Calculated properties

At the ωB97M-V/C-PCM//B3LYP-D4 level, H₃PO₄-promoted hydrolytic Si-H bond rupture in the SiH₂(GeH₃)-H cluster of SiGe in water (3 further explicit waters, etchant at 1 mol/L, direct path with no adduct) (remark: this method missed its lab check; the change with temperature is unreliable) shows a lg(k/s⁻¹) per bond from Eyring theory at 80 °C and c(etchant) = 1 mol/L of -10.4 and a lg(k/s⁻¹) per bond from Eyring theory at 160 °C and c(etchant) = 1 mol/L of -7.8.

According to r²SCAN, a Ga atom (bonded to 4 O; 3.78 Å from the defect) at an O vacancy holding one H (charge -1; as H on metal; the missing O was bonded to 1 In, 2 Ga and 1 Zn; nearest metals Zn at 2.1 Å, In at 2.2 Å, Ga at 2.2 Å, Ga at 2.8 Å and Zn at 3.1 Å) in In-Ga-Zn oxide (amorphous, 1:4:1 metal atomic ratio) (remark: such values missed their lab check; a learned potential made the glass; it may ionize in a larger cell; metals trap two of the electrons, and in HSE06 such forms are almost never as stable as charge +1) has a ⁷¹Ga quadrupolar coupling constant C_Q of -5.0 MHz and a η (EFG) of 0.24.

At the PBEsol + harmonic transition-state theory on rescaled r²SCAN geometries and vibrations level, Br interstitial migration in NTa in No. 187 (at rest Br takes a site of N and pushes that atom out, in the fastest direction, along [001]) (remark: not checked against measurements; the small cell strains the interstitial, raising its energy; the small cell strains the saddle, raising its energy; a lower path may have been missed; most of the impurity would be trapped at vacancies, so a measured diffusivity would be lower; reaching this path from the most stable site may cost more) shows a log10 of the diffusion coefficient in m²/s at 100 °C of -78.2, a log10 of the diffusion coefficient in m²/s at 400 °C of -46.5, a log10 of the diffusion coefficient in m²/s at 800 °C of -31.9, an apparent activation energy of the diffusion coefficient at 400 °C of 5.26 eV and a base-10 logarithm of the Arrhenius prefactor for diffusion in m²/s at 400 °C of -7.2.

At the r²SCAN on HSE06 geometries level, a Zr–vacancy defect pair (ZrHf–VO) in ferroelectric orthorhombic HfO₂ (charge -1, spin 1/2, on the O site with 4 Hf at a mean 2.18 Å, about C1 symmetry, nucleus: Hf with 6 O at 2.05 to 2.22 Å, 3.22 Å from the atom with the most spin) (remark: hardly checked against measurements for such a metal; the electron may be partly the host's own; the orbital term is left out, and may be large; the isotropic part lacks core polarization) shows an isotropic hyperfine coupling constant of ¹⁷⁷Hf of -3.21 MHz and a dipolar ¹⁷⁷Hf hyperfine coupling constant T (A∥ = a_iso + 2T) of 4.34 MHz.